Compound; Space group; System; Theory; Work function [eV]
(100) Au2Cu2Sn surface; P4/mbm; t_film = 10.4 Å; HSE06 hybrid DFT; 4.58
(11-20) HfPo surface; P63/mmc; t_film = 9.3 Å; r²SCAN+SOC; 3.61